Computed values

| compound | space group | functional | result |
|---|---|---|---|
| Hf5Co2 | C2/c | r2SCAN | free-carrier plasma frequency 1.90 eV; root mean square (RMS) electron velocity on the Fermi surface 1.81 ×10⁵ m/s; λ × ρ0 27.3 ×10⁻¹⁶ Ω m²; lowest Drude plasma frequency 1.36 eV; ωp,max 2.37 eV; ρλ along the most favorable axis 19.0 ×10⁻¹⁶ Ω m² |
| BiSc5Te4 | Immm | r2SCAN+rVV10 | average volume per atom 25 A^3/atom |
| LuSc2Pd4Si4 | Immm | r2SCAN | CIELAB lightness L* 75; redness (a*) -1; CIELAB b* (+ yellow, − blue) 3; CIELAB chroma C* 3 |
| Mn5VCl12 | C2/m | r2SCAN+U+rVV10 | volume magnetization μ0M 0.23 T |
| Cs2HgSiTe4 | I-42m | r2SCAN+rVV10 shifted to the HSE06 gap | long-wavelength refractive index 2.54; optical dielectric constant 6.46; real part of the complex refractive index at 589 nm 2.98; long-wavelength birefringence 0.299; birefringence at a wavelength of 589 nm 0.242; direct absorption onset at α = 1 μm⁻¹ 2.10 eV |
| PtFe2Ti | P4/mmm, no. 123 | r2SCAN | free-carrier plasma frequency 4.15 eV; root mean square (RMS) electron velocity on the Fermi surface 3.71 ×10⁵ m/s; λ × ρ0 12.7 ×10⁻¹⁶ Ω m²; lowest Drude plasma frequency 4.07 eV; ωp,max 4.30 eV; ρλ along the most favorable axis 12.0 ×10⁻¹⁶ Ω m² |
| PuBiLi2S4 | P2/m, no. 10 | r2SCAN | shortest Li–S bond length 2.74 Å; shortest Pu–S bond length 2.80 Å; shortest Bi–S bond length 2.82 Å |
| ThCeSr2As4 | P2/m, no. 10 | r2SCAN+rVV10 | average volume per atom 29 A^3/atom |
| Na4Tm3ScTe8 | R-3m | r2SCAN+rVV10 | effective hole mass parallel to the ab plane 0.34 m₀; mh* along c 2.7 m₀ |
| PdLa4Ge2 | I-42d, no. 122 | r2SCAN | volume-normalized absorption cross section of a small nanosphere in water (400–700 nm) 16 μm²/μm³; volume-normalized absorption cross section of a small nanosphere in water (700–1350 nm) 4.7 μm²/μm³ |
| SnRhY | P-62m, no. 189 | r2SCAN | free-carrier plasma frequency 3.32 eV; root mean square (RMS) electron velocity on the Fermi surface 3.94 ×10⁵ m/s; λ × ρ0 20.1 ×10⁻¹⁶ Ω m²; lowest Drude plasma frequency 2.79 eV; ωp,max 4.19 eV; ρλ along the most favorable axis 12.9 ×10⁻¹⁶ Ω m² |
| NbP2Se8 | P-4n2 | r2SCAN+rVV10 | energy above hull (E_hull) 0.0 meV per atom; E_coh 3.55 eV atom⁻¹; density 4.23 g/cm³ |
| PdGdP | P6_3/mmc, no. 194 | r2SCAN | density of electronic states at εF 0.28 per eV per atom |
| Sc3Ni6Ga2 | Im-3m | r2SCAN | Ga 4p electron count per atom (filled states) 2.7; band center ε_4p − EF of occupied Ga states -3.49 eV |
| Cu3GdPb2Sr2O8 | P4/mmm, no. 123 | r2SCAN+U | mean Bader basin volume V_Bader of Sr 16.4 Å3; mean Bader basin volume V_Bader of Pb 22.3 Å3; mean Bader basin volume V_Bader of Gd 13.5 Å3; mean Bader basin volume V_Bader of Cu 11.5 Å3; mean Bader basin volume V_Bader of O 13.2 Å3 |
| ZrPdGe | Pnma | r2SCAN | optical dielectric constant (real part, 633 nm) 4.1; Im(ε) at 633 nm 23 |